Calculated properties

Task: estimate the r2SCAN result for Zn$_8$PdPt (P4/m) (remark: without LO-TO splitting).
Answer: highest-frequency Γ mode without LO–TO splitting 204 cm⁻¹

Task: estimate the PBEsol result for Ba$_2$LuPdO$_6$ (Fm$\bar{3}$m).
Answer: lowest zone-center optical phonon frequency (negative if imaginary) 80.97 cm⁻¹

Q: What does PBEsol give for IrSn$_2$ (Fm$\bar{3}$m)?
A: The density of states within about 0.2 eV of the Fermi energy is 0.433 states/eV per atom and the Fermi velocity averaged over the Fermi surface is 7.653 10⁵ m/s.

Q: What does r2SCAN+D3(BJ) give for Na2TiO3 (C2/c) (remark: without LO-TO splitting)?
A: The highest-frequency Γ mode without LO–TO splitting is 806 cm⁻¹.

Q: What does HSE06 give for antiperovskite Sc$_3$CSn?
A: The computed band gap E$_g$ is 0.0 eV.

Q: What does r2SCAN give for CaV$_2$O$_6$ (C2/m) (+0.5% uniaxial strain parallel to [001]) (remark: doubtful: two programs disagree under PBEsol)?
A: The average volume per atom is 14 Å³ per atom.

Q: What does PBEsol give for LuZnGa$_2$ (P4/mmm)?
A: The stiffness matrix element C13 is 51.03 GPa, the stiffness matrix element C33 is 161.0 GPa, the stiffness matrix element C44 is 66.56 GPa, the direction-averaged Drude plasma frequency is 6.008 eV, the intraband plasma frequency ω$_p$ (E ∥ ab) is 5.916 eV and the unscreened plasma frequency along c is 6.188 eV.

Task: estimate the PBEsol result for Co3Ga2B2 (Cmmm).
Answer: bulk elastic modulus 203 GPa

Task: estimate the PBEsol result for Mg$_2$CuSn (F$\bar{4}$3m) (fixed Li$_2$CuSn cell) (remark: doubtful).
Answer: density of states within about 0.2 eV of the Fermi energy 0.361 states/eV per atom and Fermi velocity averaged over the Fermi surface 9.648 10⁵ m/s

Task: estimate the r2SCAN result for InGa$_2$AlSb$_4$ (C2/m).
Answer: average volume per atom 25 Å³ per atom

Task: estimate the PBEsol result for Hf$_2$NbBi (P4/mmm) (remark: without LO-TO splitting).
Answer: highest-frequency Γ mode without LO–TO splitting 197 cm⁻¹

Q: What does rVV10 give for Hf2SnSe6 (P-3m1) (+0.5% biaxial strain in the (0001) plane)?
A: The E$_{strained}$ − E$_{unstrained}$ is 0.505 meV atom⁻¹ and the mean biaxial stress (tension positive) is 0.610 GPa.